First-principles data

cubic ordered Mg₀.₂₅Cd₀.₇₅Ag₂In [No. 221] / DFT-r2SCAN / density 9.12 g/cm³ / energy above competing phases 31 meV/atom / cohesive energy 2.40 eV/atom / states at Fermi level 0.20 per eV per atom
orthorhombic ordered Mg₀.₂Zn₀.₈O [No. 36] / DFT-r2SCAN / density 5.13 g/cm³ / energy above competing phases 20 meV/atom / cohesive energy 4.04 eV/atom
Nd2O3 [P-3m1] / DFT-r2SCAN / density 7.21 g/cm³ / energy above competing phases 6 meV/atom [observed: density 7.24 g/cm³ (hexagonal, 298 K)]
wurtzite ZnO / DFT-r2SCAN / density 5.70 g/cm³ / energy above competing phases -968 meV/atom / cohesive energy 3.77 eV/atom [observed: density 5.61 g/cm³ (zincite), cohesive energy 3.76 eV per atom (wurtzite)]
Ba2SnTe3 [C2/c] / r2SCAN+rVV10 / density 5.35 g/cm³ / energy above competing phases 51 meV/atom / cohesive energy 4.02 eV/atom
monoclinic Hf-Cu-Ga compound Hf₃CuGa₃ [No. 12] / DFT-r2SCAN / density 11.03 g/cm³ / energy above competing phases 22 meV/atom / cohesive energy 5.02 eV/atom / states at Fermi level 0.62 per eV per atom
ErPO4 [I41/amd] / DFT-r2SCAN / density 6.25 g/cm³ / energy above competing phases -177 meV/atom
monoclinic As₂Se₂S [No. 12] / r2SCAN+rVV10 / density 4.76 g/cm³ / energy above competing phases 36 meV/atom / cohesive energy 3.04 eV/atom
tetragonal sodium platinum silicide NaPt₄Si₄ [No. 97] / DFT-r2SCAN / density 9.57 g/cm³ / energy above competing phases -58 meV/atom / cohesive energy 5.46 eV/atom / states at Fermi level 0.13 per eV per atom
tetragonal Ca₂Ga₂GeO₇ [No. 113] / DFT-r2SCAN / density 4.18 g/cm³ / energy above competing phases 33 meV/atom / cohesive energy 5.28 eV/atom
tetragonal strontium lead copper oxide Sr₇PbCu₈O₁₆ [No. 139] / r2SCAN+U / density 6.19 g/cm³
orthorhombic calcium tin oxide Ca₃Sn₂O₇ [No. 36] / DFT-r2SCAN / density 4.99 g/cm³ / energy above competing phases 25 meV/atom / cohesive energy 5.33 eV/atom